Computed values

| crystal | symmetry | case | theory | remark | result |
|---|---|---|---|---|---|
| C_Sn defect in a free-standing 1T-SnS2 monolayer | - | - | r2SCAN+rVV10 | not checked against measurements | formation energy when neutral (from graphite and α-Sn) 4.72 eV |
| (CH3)2NNH2(ads) → N(CH3)2(ads) + NH2(ads) on mixed-terminated (N/Ti) TiN(100) | - | - | harmonic transition-state theory on optB88-vdW//rev-vdW-DF2 | the same calculation in rev-vdW-DF2 missed its lab check on barriers | log10 k_fwd (s⁻¹) at 200 °C 10.2; log10 k_fwd (s⁻¹) at 300 °C 10.7; log10 k_fwd (s⁻¹) at 400 °C 11.1; log10 kb (s⁻¹ per site, unit coverages) at 300 °C -5.2; log10 of the reaction probability per incident gas molecule at 300 °C 0.0 |
| 2×1-reconstructed clean Ge(001) | - | reaction NH3(g) → NH2* + H* (dissociative adsorption) at neighbouring atoms of two dimers in one row (bare Ge and bare Ge), surface cell area 2.56 nm² | r2SCAN+rVV10 | this method missed its lab check on barriers | transition-state energy relative to the adsorbed state 1.28 eV; ETS − E(separated reactants) 0.05 eV; backward reaction barrier 0.88 eV |
| Nb2P | Pmma | - | RPBE//rev-vdW-DF2 | not checked against measurements | ΔHf (from solid Nb and black phosphorus) -0.85 eV/atom |